Simulation summary

Crystal & System & Theory & Remark & Gain in potential energy (at 36.3 fs) [eV] & Gain in potential energy (at 47.8 fs) [eV] & Gain in potential energy (at 57 fs) [eV] & Gain in potential energy (at 66 fs) [eV] & Gain in potential energy (at 75.1 fs) [eV] & Gain in potential energy (at 117.7 fs) [eV] \\
\hline
hydroxylated monoclinic HfO$_{2}$($\bar{1}$11), 2.3 terminal and 2.3 bridging OH groups per square nanometre, after 4.6 OH-to-chlorine exchanges per square nanometre & one impact of a neutral 25 eV Ar atom, impinging along the normal, aimed 0.1 Å from the highest Hf, with the line 1.97 Å from an Cl atom 1.2 Å over the top and 0.10 Å from an Hf atom 0.3 Å under the top, surface at 0 K, depths below the host's highest atom (above it negative) & r²SCAN molecular dynamics & the total energy wasn't well conserved; one trajectory, not a mean & 14.47 & 3.75 & 4.55 & 5.07 & 5.84 & 9.64 \\